| Formula | Symmetry | Theory | Mean distance from the Ga site to its 6 nearest neighbours [Å] |
|---|---|---|---|
| ordered Sc₀.₂₅In₀.₅Ga₀.₂₅N | C2/m, #12 | r²SCAN | 2.195 |
| ordered Ga₀.₅Sc₀.₅N | C2/m, #12 | GGA-PBEsol | 2.161 |
| ordered Y₃Sc₀.₅Ga₀.₅N₄ | C2/m, #12 | GGA-PBEsol | 2.303 |
| Ga₆Se₂Te₇ | C2/m, #12 | r2SCAN+D3(BJ) | 2.810 |
| GaSc₂N₃ | C2/m, #12 | GGA-PBE | 2.202 |
| Ga₃Sc₂YN₆ | Cm, #8 | GGA-PBEsol | 2.224 |